ωB97X-D3(BJ) gives the transition state of the gas-phase ligand exchange MoO2(acac)2 + SiH2I2 → MoO2(acac)I + SiH2IOC(CH3)(CHC(CH3)(O)) (singlet path; acac: acetylacetonate) an unsigned imaginary frequency νi of 23 1/cm and a sum of Hirshfeld charges on the atoms of the first reactant of 0.43 e.